First-principles data

crystal; method; remark; result
R-3m PdCoO2(0001) on P42/mnm SnO2(101); r²SCAN+rVV10 with HSE06 band edges; this method failed a lab check: a barrier's change between two metals on one substrate; "Ec − EF at the interface 0.655 eV; EF − Ev at the interface 2.20 eV"
Im-3 IrAs3(110) on F-43m InP(110); r²SCAN+rVV10; -; "interfacial work of separation 1.62 J m-2; shortest interfacial contact distance 2.32 Å; interface dipole potential step ΔV -0.137 eV"
KErS2(10-14)/cubic CdSe(110) interface; r²SCAN+rVV10; -; "interfacial work of separation 0.525 J m-2; shortest interfacial contact distance 2.59 Å; interface dipole potential step ΔV -1.17 eV"
Fm-3m LaMg3(111) on Fm-3m Cu(111); r²SCAN+rVV10; -; "interfacial work of separation 2.41 J m-2; shortest interfacial contact distance 2.42 Å; ΔΦ (LaMg3 relative to Cu) -1.20 eV"